Simulation summary

rSCAN gives a neutral sulfur vacancy (site 2 of 4) in WSSe (Pm) (24-atom simulation cell, with respect to the elemental phases) (remark: doubtful: it includes the strain energy of another functional's geometry) a formation energy E_f of 3.36 eV.
r²SCAN predicts that a neutral palladium vacancy (11-fold site) in SrCaPd4In2 (P-6m2) (32-atom simulation cell, with respect to the elemental phases) has a formation energy E_f of 1.15 eV.
HSE06 gives a neutral silicon vacancy (site 1 of 3) in Nb2WSi3C6 (P3m1) (48-atom simulation cell, with respect to the elemental phases) (remark: doubtful: it includes the strain energy of another functional's geometry) a formation energy E_f of 6.19 eV.
SevenNet-0 (machine-learned potential) gives a neutral Ca vacancy in Ca2Zn7Al (P-4m2) (30-atom cell, from the pure elements) a formation energy E_f of 2.55 eV.
r²SCAN gives a neutral copper-on-silver antisite (next to 8 Ag and 4 In) in Ag4CuIn (Cm) (36-atom simulation cell, with respect to the elemental phases) a formation energy E_f of 0.32 eV.
LDA gives a neutral copper-on-nickel antisite in NiCu2Si (I-4m2) (32-atom simulation cell, with respect to the elemental phases) (remark: doubtful: it includes the strain energy of another functional's geometry) a formation energy E_f of 0.43 eV.
HSE06 gives a neutral gallium-on-aluminum antisite (site 5 of 5) in GaAl7N8 (Amm2) (64-atom simulation cell, with respect to the elemental phases) (remark: doubtful: it includes the strain energy of another functional's geometry) a formation energy E_f of 2.41 eV.
r²SCAN gives a neutral selenium vacancy (next to 3 Ba, 2 Pb and 1 Sr) in Ba2SrPbSe4 (P2/m) (32-atom simulation cell, with respect to the elemental phases) a formation energy E_f of 4.03 eV.
r²SCAN predicts that a neutral silicon vacancy in Nb2PtSi2 (P4/mbm) (30-atom simulation cell, with respect to the elemental phases) has a formation energy E_f of 1.74 eV.
PBEsol gives a neutral In vacancy (site 1 of 6) in In6AlP5Sb2 (P1) (28-atom cell, from the pure elements) a formation energy E_f of 2.35 eV.
PBEsol predicts that a neutral palladium-on-indium antisite in PtPd2In (P4/mmm) (32-atom simulation cell, with respect to the elemental phases) has a formation energy E_f of 1.81 eV.
rVV10 gives a neutral tungsten vacancy in TaW2MoSe8 (P-6m2) (36-atom simulation cell, with respect to the elemental phases) a formation energy E_f of 4.17 eV.
optB88-vdW gives a neutral calcium vacancy in RbCaCl3 (R3c) (40-atom simulation cell, with respect to the elemental phases) (remark: doubtful: it includes the strain energy of another functional's geometry) a formation energy E_f of 9.72 eV.
HSE06 gives a neutral sulfur vacancy (site 1 of 3) in Pb4Sn2S3Se3 (Pmm2) (24-atom simulation cell, with respect to the elemental phases) (remark: doubtful: it includes the strain energy of another functional's geometry) a formation energy E_f of 2.12 eV.
PBEsol predicts that neutral interstitial hydrogen in Ta5AlSi2 (I4/mcm) (32-atom simulation cell, with respect to the elemental phases) has a formation energy E_f of -0.64 eV.
PET-MAD-S 1.6 (machine-learned potential) predicts that a neutral tantalum-on-molybdenum antisite in TaMoS2Se2 (Pmc21) (24-atom simulation cell, with respect to the elemental phases) (remark: doubtful: it includes the strain energy of another functional's geometry) has a formation energy E_f of -0.47 eV.
HSE06 gives a neutral In vacancy (site 3 of 5) in In5Ga3P8 (Cm) (32-atom cell, from the pure elements) (remark: doubtful: it includes the strain energy of another functional's geometry) a formation energy E_f of 5.09 eV.
PBEsol gives a neutral rhodium vacancy (next to 4 Pt, 4 Rh and 4 V) in VRh2Pt (Ama2) (32-atom simulation cell, with respect to the elemental phases) a formation energy E_f of 2.23 eV.
PBEsol gives a neutral C vacancy (site 3 of 3) in GeSi4C5 (C2) (40-atom cell, from the pure elements) a formation energy E_f of 2.95 eV.
PET-OMAD-S (machine-learned potential) gives a neutral platinum vacancy in Pt2Pd5Al (Pbam) (32-atom simulation cell, with respect to the elemental phases) a formation energy E_f of 1.48 eV.
HSE06 predicts that a neutral molybdenum-on-arsenic antisite (site 1 of 2) in Rb2Mo3As3 (P-6m2) (32-atom simulation cell, with respect to the elemental phases) (remark: doubtful: it includes the strain energy of another functional's geometry) has a formation energy E_f of 4.16 eV.
vdW-DF2 gives a neutral Mg vacancy (7-fold site) in Mg6La2Si3 (P31m) (66-atom cell, from the pure elements) (remark: doubtful: it includes the strain energy of another functional's geometry) a formation energy E_f of 0.98 eV.
MACE-MPA-0+D3(BJ) (machine-learned potential) gives a neutral oxygen vacancy (site 2 of 2) in Na5NpO6 (C2/m) (36-atom simulation cell, with respect to the elemental phases) a formation energy E_f of 3.30 eV.
r2SCAN+SOC predicts that a neutral magnesium vacancy (next to 4 Mg and 12 Zn) in Mg3RuZn8 (P3m1) (36-atom simulation cell, with respect to the elemental phases) has a formation energy E_f of 1.39 eV.
HSE06 gives a neutral copper vacancy (12-fold site) in Cu2Si (P-62m) (27-atom cell, Si-rich growth conditions) (remark: doubtful: it includes the strain energy of another functional's geometry) a formation energy E_f of 0.31 eV.
HSE06 gives a neutral sulfur vacancy (next to 1 As and 2 In) in a sheet of InAsS3 (20-atom simulation cell, with respect to the elemental phases) (remark: doubtful: it includes the strain energy of another functional's geometry) a formation energy E_f of 1.38 eV.
r²SCAN predicts that a neutral iron vacancy (site 1 of 2) in Fe6GaGe (P-6m2) (24-atom simulation cell, with respect to the elemental phases) (remark: doubtful: it includes the strain energy of another functional's geometry) has a formation energy E_f of 1.02 eV.
LDA predicts that the neutral lanthanum self-interstitial in La8SiGe5 (I-4) (28-atom simulation cell, with respect to the elemental phases) (remark: doubtful: it includes the strain energy of another functional's geometry) has a formation energy E_f of 1.28 eV.
HSE06 gives a neutral Sr vacancy (next to 4 Ga and 3 Zn) in Sr4Zn3Ga (Pmm2) (32-atom cell, from the pure elements) (remark: doubtful: it includes the strain energy of another functional's geometry) a formation energy E_f of 1.80 eV.
LDA gives a neutral sodium vacancy in K2NaInBr4 (P2/m) (32-atom simulation cell, with respect to the elemental phases) (remark: doubtful: it includes the strain energy of another functional's geometry) a formation energy E_f of 3.25 eV.
PBEsol gives a neutral Ru-on-Hf antisite (8-fold site) in Hf3Ru4Fe (P4/mmm) (32-atom cell, from the pure elements) a formation energy E_f of 3.15 eV.
HSE06 predicts that a neutral bismuth vacancy in Ca2BiO4 (Fd-3m) (56-atom simulation cell, with respect to the elemental phases) (remark: doubtful: it includes the strain energy of another functional's geometry) has a formation energy E_f of 5.31 eV.